Compound; Space group; System; Functional; Remark; Substitution energy E_sub [eV]
NaIBr2; P63/mmc; Te substituting for Br, 1 in 16; BLYP; doubtful: it includes the strain energy of another functional's geometry; 1.44
hexagonal zirconium(II) oxide; -; P-on-O substitution (PO), 1 in 18; DFT (LDA); doubtful: it includes the strain energy of another functional's geometry; 5.73
BeAg2GeS4; I-4; Bi-on-Ge substitution (BiGe), 1 in 4; rev-vdW-DF2; doubtful: it includes the strain energy of another functional's geometry; 1.44
Ir2Si; Pnma; Li-on-Si substitution (LiSi), 1 in 8; PET-OMAD-S (machine-learned potential); -; 1.31
SrCa2Pt9; C2/m; Hf substituting for Ca, 1 in 6; PET-MAD-S 1.6 (machine-learned potential); -; 0.54
Cu2GeS3; Imm2; Sn substituting for Ge, 1 in 5; DFT (r2SCAN); -; -0.05
PbSi3; P-4m2; Ga-on-Pb substitution (GaPb), 1 in 8; optB88-vdW; -; -0.80
In3Ga4P6As; Imm2; S substituting for P (site 3 of 6), 1 in 12; hybrid DFT (HSE06); doubtful: it includes the strain energy of another functional's geometry; 0.73
LaAu2ZnAl2; C2/m; Ni-on-Au substitution (NiAu), 1 in 8; DFT (PBEsol); -; 0.51
HfZrPtSe6; P3m1; P substituting for Se (site 6 of 6), 1 in 24; rVV10; -; 0.69
trilead tetraoxide; Pbam; Ni-on-Pb substitution (NiPb) (site 1 of 2), 1 in 12; hybrid DFT (HSE06); doubtful: it includes the strain energy of another functional's geometry; 1.62
Cu4Sn3Bi; Pmm2; Pb-on-Bi substitution (PbBi), 1 in 4; DFT (PBEsol); -; 0.07